DFT results

r²SCAN run on AlZn3Zr2 [Pmm2, #25] finished: lowest optical phonon frequency at Γ (imaginary shown as negative) = 101.7 cm-1
r²SCAN run on CrTaW2 [Imm2, #44] finished: ΔEf = 0.1 eV atom⁻¹
PET-MAD-S 1.6 (machine-learned potential) run on CNNb2W2 [P3m1, #156] finished: lowest optical phonon frequency at Γ (imaginary shown as negative) = 48.16 cm-1
HSE run on AgCaGaSr [F-43m, #216] finished: calculated band-gap energy = 0.0 eV
GGA-PBEsol run on ZnMoF6 [R-3] finished: lowest optical phonon frequency at Γ (imaginary shown as negative) = 96.33 cm-1
PET-OMat-S (machine-learned potential) run on Cs2HgSe2 [I4/mmm, #139] finished: ΔEf = -0.9 eV atom⁻¹
r²SCAN run on GePdTa [P-6m2, #187] finished: (ρλ)_c = 10.12 10⁻¹⁶ Ω m²
vdW-DF3-opt2 run on NiSiY2 [Amm2, #38] finished: volume per atom = 21 Å³ per atom
optPBE-vdW run on Ge9Pb [I-4m2, #119] finished: calculated band-gap energy = 0.0 eV
PET-OMat-S (machine-learned potential) run on ordered In0.8Ga0.2P0.6As0.4 [Imm2, #44] (remark: without LO-TO splitting) finished: highest phonon wavenumber at q = 0 (without LO–TO splitting) = 315 cm-1
GGA-PBEsol run on BaCaPd2Al4 [Amm2] finished: volume per atom = 22 Å³ per atom
r²SCAN run on NSnV3 [Pm-3m, #221] finished: electronic DOS in a window of about ±0.2 eV centered on the Fermi energy = 0.976 states/eV per atom, polycrystalline shear modulus in the Voigt-Reuss-Hill approximation = 84.26 GPa, Hill Young's modulus EH = 223.2 GPa, elastic constant C11 = 351.4 GPa, elastic constant C12 = 142.8 GPa, elastic constant C44 = 73.04 GPa
PET-MAD-S 1.6+D3(BJ) (machine-learned potential) run on RaMgPH [P3m1], -1% biaxial strain in the (0001) plane finished: lowest optical phonon frequency at Γ (imaginary shown as negative) = 107.4 cm-1
GGA-PBEsol run on Ca2HfZrO6 [C2/m] finished: bulk modulus B0 = 147 GPa
r²SCAN run on AgAs2BaCu [I-4m2, #119] finished: ΔEf = -0.6 eV atom⁻¹
PBEsol+DMFT run on delafossite CoO2Pd finished: largest local d moment surviving at long times in the paramagnet = 0.060 Bohr magnetons, largest equal-time local magnetic moment of any d shell = 1.033 Bohr magnetons, quasiparticle mass renormalization = 1.221
GGA-PBEsol run on N2Sr3 [C2/m, #12] finished: ΔEf = -0.6 eV atom⁻¹; vs measured: N2Sr3 (phase not stated): formation enthalpy -93.4 kcal/mol (298 K)
TM run on RhTiZn [P-3m1, #164] finished: electronic DOS in a window of about ±0.2 eV centered on the Fermi energy = 0.512 states/eV per atom
HSE run on AuBaZn2 [R-3m, #166] (remark: without LO-TO splitting) finished: highest phonon wavenumber at q = 0 (without LO–TO splitting) = 159 cm-1
PET-OMat-S (machine-learned potential) run on AlGaIn4P2Sb4 [P1, #1] finished: volume per atom = 31 Å³ per atom
GGA-PBEsol run on BaCuIn3 [I-4m2] finished: electronic DOS in a window of about ±0.2 eV centered on the Fermi energy = 0.426 states/eV per atom
LDA run on GeMnRhTi [F-43m, #216], -0.8% (001) biaxial strain finished: volume per atom = 12 Å³ per atom
PET-OMat-S (machine-learned potential) run on AsCuLi2 [F-43m, #216] finished: polycrystalline shear modulus in the Voigt-Reuss-Hill approximation = 36.63 GPa, Hill Young's modulus EH = 92.49 GPa, elastic constant C11 = 84.96 GPa, elastic constant C12 = 54.81 GPa, elastic constant C44 = 65.39 GPa, Poisson's ratio (Hill) = 0.262
PET-OMat-S (machine-learned potential) run on MgPb2S4Sn [P2/m, #10] finished: volume per atom = 24 Å³ per atom